DFT results

Ga4SbAsP2 (Pmn2_1) by the study of doping limits (r²SCAN+rVV10, against HSE06's band edges) -> p-type pinning energy relative to the VBM -0.99 eV, n-type doping limit below the conduction band minimum -0.08 eV
Ca9As2S6 (Pnma), (100)-oriented surface by r²SCAN -> valence band maximum below the vacuum level 2.71 eV